Calculated properties

InGaZnO₄ in a low-density amorphous state at 5.24 g/cm³, Zn atom (bonded to 4 O at 1.87 to 2.10 Å), undefected host, quenched structure no. 7 by r2SCAN (remark: such values missed their lab check; a learned potential made the glass) => nuclear quadrupole coupling constant C_Q of ⁶⁷Zn -29.9 MHz, η (EFG) 0.24